ZrSi₂ (Cmcm), C49 (axes c < a < b), relaxed uniaxial tension in the [100] direction by RPBE (remark: not checked against measurements; in r2SCAN an instability sets in before the peak) => engineering tensile strain at peak stress 22.5 %